We ran r²SCAN on Re(Si) in alpha-N₄Si₃ (6c Wyckoff site, 4 N neighbors, mean distance 1.74 Å) and found that its Q_Bader(Re), q = -4 is 0.74 e.